DFT results

Ni3Al [Pmmn] / DFT-r2SCAN / nearest neighbours (Ni–Ni): 2.46 Å / nearest neighbours (Ni–Al): 2.48 Å
AgAl$_{2}$Ca$_{8}$ [No. 71] / DFT-r2SCAN / nearest neighbours (Ca–Ca): 3.16 Å / nearest neighbours (Ca–Ag): 3.27 Å / nearest neighbours (Ca–Al): 3.31 Å
La$_{3}$MgN$_{6}$P$_{2}$ [No. 164] / DFT-r2SCAN / nearest neighbours (P–N): 1.65 Å / nearest neighbours (Mg–N): 2.16 Å / nearest neighbours (La–N): 2.54 Å
Cs2ThU3O12 [R-3m] / DFT-r2SCAN / nearest neighbours (U–O): 2.01 Å / nearest neighbours (Th–O): 2.31 Å / nearest neighbours (Cs–O): 3.50 Å
C12H8CdN10S2 [Aea2] / r2SCAN+rVV10 / nearest neighbours (C–H): 1.08 Å / nearest neighbours (C–N): 1.18 Å / nearest neighbours (C–S): 1.61 Å / nearest neighbours (Cd–N): 2.27 Å
GdNi$_{2}$O$_{4}$ [No. 15] / r2SCAN+U / nearest neighbours (Ni–O): 1.79 Å / nearest neighbours (Gd–O): 2.32 Å
CdK$_{4}$O$_{3}$ [No. 9] / DFT-r2SCAN / nearest neighbours (Cd–O): 2.10 Å / nearest neighbours (K–O): 2.54 Å
F$_{6}$NbZn [No. 12] / DFT-r2SCAN / nearest neighbours (Nb–F): 1.97 Å / nearest neighbours (Zn–F): 2.00 Å
Ba$_{4}$NTe$_{2}$ [No. 139] / r2SCAN+rVV10 / nearest neighbours (Ba–N): 2.70 Å / nearest neighbours (Ba–Te): 3.53 Å
HgNa$_{2}$S$_{4}$Si [No. 82] / r2SCAN+rVV10 / nearest neighbours (Si–S): 2.13 Å / nearest neighbours (Hg–S): 2.55 Å / nearest neighbours (Na–S): 2.67 Å
Ba$_{2}$Pt$_{4}$Sn$_{3}$Sr [No. 115] / DFT-r2SCAN / nearest neighbours (Pt–Sn): 2.67 Å / nearest neighbours (Sr–Pt): 2.91 Å / nearest neighbours (Ba–Pt): 3.53 Å
Zr2Ir3Ge [R-3m] / DFT-r2SCAN / nearest neighbours (Ir–Ge): 2.52 Å / nearest neighbours (Zr–Ir): 2.92 Å
C₂₂H₂₇Cl₂NPb [C2, no. 5] / r2SCAN+rVV10 / nearest neighbours (H–C): 1.08 Å / nearest neighbours (C–C): 1.39 Å / nearest neighbours (N–C): 1.49 Å / nearest neighbours (Pb–C): 2.22 Å / nearest neighbours (H–Cl): 2.54 Å
HoNaSe$_{2}$ [No. 166] / r2SCAN+rVV10 / nearest neighbours (Ho–Se): 2.84 Å / nearest neighbours (Na–Se): 2.99 Å
HfSnZr [No. 129] / DFT-r2SCAN / nearest neighbours (Hf–Hf): 2.93 Å / nearest neighbours (Zr–Sn): 2.96 Å
FeRb$_{4}$S$_{4}$ [No. 137] / r2SCAN+rVV10 / nearest neighbours (Fe–S): 2.20 Å / nearest neighbours (Rb–S): 3.34 Å